First-principles data

zinc-blende SiGe (F-43m), Ta on Si's site, an ordered alloy, charge 0, spin 1/2, about D2d symmetry, nucleus: Si with 4 Ge at 2.39 to 2.40 Å, 7.87 Å from the atom with the most spin, mean of 8 alike by DD-PBE0 on HSE06 geometries → net spin within the atom's Voronoi cell 0.001 electrons
InGaZnO₄ (amorphous, surface OH: 6.9 nm⁻²), band of the symmetric C-H stretch of CH3 bonded to C (one mode per cell) at the reacting site after the step O-H* + ZnEt2 → O-ZnEt* + C2H6, 1.2 nm² supercell by r2SCAN+rVV10 (remark: not checked against measurements; one small patch, and a learned potential made the glass; noisy force constants; the product may have lower forms) → per-cell infrared absorption intensity for light polarized normal to the surface 4.4 km/mol
rutile O₂Sn, Fe_Sn, net spin moment: 4 μB for charge 0, 5 μB for charge -1 by HSE06 (remark: such energies were too low in their lab check) → photon energy of vertical emission on electron capture at charge 0, if radiative 0.88 eV, vertical photoionisation energy for electron release from charge state -1 2.76 eV, photon energy of vertical emission on hole capture at charge -1, if radiative 0.10 eV, vertical photoionization energy for hole emission from charge state 0 1.98 eV
Si(111), with one H on each top Si atom, then modified (added HF: 3.5 per nm²), recoil ejection of H from the surface, kick along the outward normal to the H atom, which has 1 H-Si bond to the surface and is outermost, 1.15 nm² cell at 0 K by PBEsol on r2SCAN geometries (remark: the same calculation in r2SCAN missed its lab check on differences between elements' cohesive energies) → energy to remove a neutral H atom to infinity without relaxation 3.86 eV
tetragonal O₄SiZr (I4₁/amd), Y_Zr–Y_Zr pair, charge -1, spin 1/2, about Cs symmetry, nucleus: Y with 8 O at 2.17 to 2.39 Å, part of the defect, 2.34 Å from the atom with the most spin by PBEsol on HSE06 geometries → net spin within the atom's Voronoi cell -0.004 electrons
excess Ir atom in non-crystalline Na₂Si₂O₅, charge state q = +2, lowest-energy site per supercell, averaged over supercells by r²SCAN (remark: a learned potential made the glass) → Bader charge on the Ir atom 0.94 e, net spin moment 1 μB
gas-phase ion-pair formation e⁻ + CoEt(CO)4 → Co(CO)4⁻ + C2H5⁺ + e⁻ by B2GP-PLYP-D3(BJ)//ωB97X-D3(BJ) (remark: not checked against measurements; the double hybrid and the other functionals disagree) → 0 K thermochemical threshold energy 4.64 eV
reaction Ru(Me-amd)2(CO)2* → Ru(Me-amd)(CO)2* + Me-amd* on Al-terminated RuAl(100) precovered with 22.3 Ru per nm², 1.61 nm² cell, Me-amd: N,N'-dimethylacetamidinate by harmonic transition-state theory on rev-vdW-DF2 (remark: this method missed its lab check on clean surfaces' barriers; the surface itself rearranges; the layer rearranges into a higher form than its reference, and a lower one may exist; the search may have missed a lower arrangement of the layer; no saddle, as the path falls straight to the products; may be too fast, as any rise to the separated fragments isn't counted) → log10 of the reactive sticking coefficient at 300 °C 0.0
V_Ge near the HfO₂/Ge(001) interface, HfO₂ on the upper Ge(001) face, interface 1, 7.5 Å into the Ge, site with 4 Ge bonds, E_F = E_VBM(Ge), μ from Ge by HISS (remark: one site in one model; not converged with the cell's size; an unsure charge correction; not checked against measurements) → E_form(q = -4) 6.68 eV
hydroxylated wurtzite ZnO(0001), with 5.6 bridging OH per nm², surface Zn atom (bonded to 5 O; 1.2 Å below the adsorbate-free surface's top heavy atom; one of 2 alike) beside intact adsorbed iPrOH, coverage 0.92 per nm² by PBEsol ΔSCF on r2SCAN+rVV10 geometries (remark: the slab has an unscreened polarization field; the slab's own field lowers the top's lines by roughly 0.2 eV against the substrate's; at best metastable, as a reacted form is lower; a bond of the surface opens) → Zn 2p3/2 binding energy shift relative to the substrate peak -0.04 eV
S solute occupying a host-atom site in the Σ5 (210)/[001] symmetric tilt GB of fcc Cu, S at one atom per 0.14 nm² of GB, loading along the GB normal at 0 K, no Poisson relaxation, 30-site bicrystal cell, narrowest dimension 3.6 Å, GB separation 12 Å, strain from clean bicrystal length L_0, σ > 0 in tension by RPBE → tensile stress at 0% strain -2.5 GPa, tensile stress at 3% strain -2.7 GPa, tensile stress at 6% strain 1.6 GPa, tensile stress at 9% strain 5.0 GPa, tensile stress at 10.5% strain 6.4 GPa, tensile stress at 11.25% strain 6.9 GPa
MoN (Pnma), Ar trapped at a vacancy of Mo by r²SCAN (remark: not checked against measurements; the small cell strains the interstitial, raising its energy) → common logarithm of the vacancy content per matrix atom that puts half of the Ar in Ar–vacancy complexes at 100 °C -72.9, common logarithm of the vacancy content per matrix atom that puts half of the Ar in Ar–vacancy complexes at 400 °C -40.4, common logarithm of the vacancy content per matrix atom that puts half of the Ar in Ar–vacancy complexes at 800 °C -25.3
bare monoclinic HfO2(-111), surface O atom (bonded to 2 Hf, and to C of the adsorbate; level with the adsorbate-free surface's top heavy atom) beside intact adsorbed acetone, coverage 0.76 per nm² by r2SCAN on r2SCAN+rVV10 geometries (remark: a bond of the surface opens) → ground-state q_Bader(O) -1.24 e, net Bader charge of the core-ionized oxygen atom, core-hole charge included -0.75 e
subsurface interstitial B under the TiN(100) surface, 1.4 B atoms/nm², most stable site 2.15 to 4.3 Å deep by RPBE on rescaled rev-vdW-DF2 geometries (remark: the same calculation in rev-vdW-DF2 missed its lab check on pure metals) → ΔE_abs for BH₃(g) → B(abs) + 3/2 H₂(g) (negative if exothermic) 4.13 eV, energy with respect to surface-adsorbed B 3.19 eV
rutile GeO₂, Al_Ge–Sb_Ge pair, charge 0, atom: O with 1 Ge at 1.89 Å, 1 Al at 1.90 Å and 1 Sb at 1.93 Å, 1.9 Å from the defect by r²SCAN → O Bader charge q (ground state) -1.36 e, defect-induced change in the Bader charge on oxygen -0.07 e
diffusion of the pair of substitutional Ti and a vacancy on Si sites along the (112)[1-10] symmetric tilt grain boundary in C11b WSi2 by RPBE (remark: not checked against measurements) → migration activation energy E_a,m parallel to [11-1] 4.06 eV
aqueous species Zn(H₂PO₄)₃(H₂O)₃⁻, octahedral, singlet, ligand bound by 2 phosphoryl O and 1 phosphoryl OH, protonated at coordinated phosphoryl O and phosphoryl O ×5; ligand, in any protonation state: phosphate by B3LYP-D4/C-PCM with 12 explicit outer waters → average Zn–O bond distance for coordinated phosphoryl groups 2.097 angstrom, mean bond length from Zn to the ligand's phosphoryl OH 2.255 Å, average Zn–O_w bond distance 2.131 angstrom, no. of H-bonds donated to outer H₂O 5, number of hydrogen bonds accepted from outer-sphere water molecules 9
Al8SbAs7 (F-43m), Cu on Al's site, an ordered alloy, on the 16e site with 3 As + 1 Sb neighbours at a mean 2.49 Å by DD-RSH-CAM (remark: may be too deep; less sure for a partly filled d or f shell; this method missed its lab check) → (-/2-) defect level above the top of the valence band 1.31 eV, (-/2-) defect level below the bottom of the conduction band 0.48 eV
vacant oxygen site near the boundary between (11-20)-oriented ZnO and its amorphous Al₂O₃ overlayer, distance to interface 1 = 5.3 Å, in a-Al₂O₃, Al coordination number 3 by HISS (remark: one site in one model; shallow levels aren't counted; includes a wider rearrangement of the stack; a lower structure may be missing) → charge state stable throughout the band gap of ZnO 2 e
amorphous In-Ga-Zn oxide (In:Ga:Zn = 2:3:1), O atom (bonded to 2 In and 1 Ga; 1.91 Å from the defect) at interstitial H (charge -1; as a hydroxyl; nearest metals Ga at 2.5 Å, In at 2.6 Å, In at 2.7 Å, In at 3.0 Å and In at 3.2 Å) by LAK on r2SCAN geometries (remark: such values missed their lab check; a learned potential made the glass; it may ionize in a larger cell; metals trap two of the electrons, and in HSE06 such forms are almost never as stable as charge +1) → nuclear quadrupole coupling constant C_Q of ¹⁷O 3.34 MHz
splitting of surface-bound SiH₂I₂ into surface-bound SiHI₂ and H on the Co/Si-terminated (100) face of CoSi already carrying 20.5 adsorbed cobalt atoms per square nanometer, 1.17 nm² surface supercell by RPBE//rev-vdW-DF2 (remark: the saddle is mainly another motion than the bond's breaking; it binds differently on the clean surface; the clean surface's value is doubtful; further bonds break past the saddle) → ΔE_TS relative to the clean surface (gas-phase reference for both) 0.68 eV
polar orthorhombic ZrO₂ (space group 29) with cation-site Ho at 6.25% and compensating O vacancies on 1.56% of the O sublattice, unstressed, one Zr₃₀Ho₂O₆₃ SQS, uniform polarization inversion, polar → tetragonal → reversed polar by r²SCAN (remark: not checked against measurements) → ferroelectric switching barrier 30.9 meV per formula unit, energy difference between the reversed and initial states at fixed dopant positions 13.7 meV per formula unit, P_s = ΔP/2 along the c axis 46.4 μC/cm2
a-SiO₂ (4.1 F/nm²), etch step (*O)2SiF2 + H2O(g) → (*O)SiF2(OH) + *OH (H2O breaking the Si-O back bond; once the site has reacted with 1 HF), cleavage of the 1.60 Å bond of the Si initially coordinated by F at 1.56 and 1.57 Å and O at 1.60 and 1.60 Å, cell area 1.45 nm² by r2SCAN+rVV10 (remark: one patch of a glass that a learned potential made; one site of one small amorphous model; the surface is metastable, as it has a lower form) → change in surface-normal dipole per cell at the TS vs. the pre-reaction surface (outward positive) 0.30 e Å, change Δp in the outward component of the cell's electric dipole moment from the starting surface to the final state with products adsorbed 0.18 e Å
TiBr₄ adsorbed on an aluminum-terminated Al₃Ti(110) slab precovered with 7.1 bromine atoms per nm², 1.4 nm² surface supercell by rev-vdW-DF2 (remark: the surface itself rearranges; the layer has a lower arrangement that the search missed; may include a further rebuilding of the surface) → sum of net atomic Bader charges over the adsorbate -0.01 e, ΔΦ (after minus before adsorption) -0.05 eV, highest adsorbate normal-mode frequency (harmonic approximation) 386 1/cm
a-Al₂O₃/a-InGaZnO₄ stack, Ga atom (bonded to 3 O at 1.77 to 1.80 Å and 1 S at 2.28 Å; bonded to the added S; 1.0 Å into the amorphous InGaZnO4 from the interface) at an O vacancy with added S (charge +2; 1.6 Å into the amorphous InGaZnO4 from the interface) in a stack by HSE06 ΔSCF (remark: atoms' shifts narrowly missed their lab check; one small model of the interface) → Ga 2p core-level shift relative to the same atom in the defect-free structure 0.98 eV
cubic O₃Y₂, C_O–Vac_O pair, in the lowest-energy configuration along its migration path by PBEsol (remark: a rival form or path lies close; not checked against measurements) → algebraically smallest eigenvalue of P_ij, the elastic dipole tensor, in the -2 charge state with E_F at the valence-band edge (positive if the crystal expands) 6.1 eV, intermediate principal value of the force dipole tensor (elastic dipole, positive for dilation of the crystal) in the -2 charge state, E_F at the valence band top 9.3 eV, largest principal value of the elastic dipole tensor in charge state -2 with the Fermi level at the VBM (positive for lattice expansion) 14.1 eV
AlN, Ca_Al–Vac_Al pair, net spin moment: 1 μB for charge +1, 0 μB for charge 0 by HSE06 (remark: the same atoms are lower as another defect; such energies were too low in their lab check) → photon energy of vertical emission on electron capture at charge +1, if radiative 3.40 eV, vertical photoionisation energy for electron release from charge state 0 4.87 eV, photon energy of vertical emission on hole capture at charge 0, if radiative 0.73 eV, vertical photoionization energy for hole emission from charge state +1 2.20 eV
Hf₂Si₂O₅N₂ in non-crystalline form, reaction Si-O + H2 → Si-H + H-O of one molecule with one Si-O bond, at one 1.63 Å bond picked for a low product, with the attacked Si bonded to 1 O and 3 N, and the leaving O to 1 Si and 2 Hf at angles of 123° and 126° to the bond by rev-vdW-DF2 on r2SCAN+rVV10 geometries (remark: not checked against measurements; a learned potential made the glass; the search is unsure in glasses with a metal) → relative energy ΔE of the reactant complex (free gas + empty glass = 0) -0.16 eV
near-interface O vacancy with incorporated F in the Al₂O₃/Ge(001) stack, in amorphous Al₂O₃, 0.4 Å from interface 1, where the upper (001) face of Ge meets Al₂O₃ by HSE06 (remark: one site in one model; this method missed its lab check) → isotropic Ge-73 hyperfine coupling constant of the atom with the largest spin density, charge state -2 -177.1 MHz
AlClF* → AlCl* + F* on the Al-terminated Ni₂Al₃(10-11) surface by rev-vdW-DF2 (remark: this method puts whole depositions too far uphill) → reaction energy E_rxn, non-interacting separate adsorbates -0.31 eV
the aqueous oxidation of the Si-Si bond of SiF3-Si(SiH3)(GeH3)2 (a cluster model of SiGe) by H2O2, 3 further explicit waters, etchant at 1 mol/L, multistep oxidation by PBE0-D3(BJ)/SMD//B3LYP-D4 (remark: this method missed its lab check) → activation free energy at 25 °C (largest rise from the reactants or any earlier minimum) 47.3 kJ mol⁻¹, per-bond log10 TST rate (rate in s⁻¹) for 1 M etchant at T = 25 °C 4.5
theta-Al₂O₃, Vac_Al, Al site in a shell of 4 O, mean radius 1.77 Å, charge states 0 and -1 with net moments of 3 μB and 2 μB respectively by DD-r2SCAN + one-dimensional multiphonon theory with HSE06 coupling (remark: the spin is unsure; from an extrapolated curve; near or past the s-wave limit, so it only shows fast capture; such values missed their lab check badly, and real capture can be far faster) → σ_p (direct multiphonon, 300 K, q = -1) 3.2e-14 cm²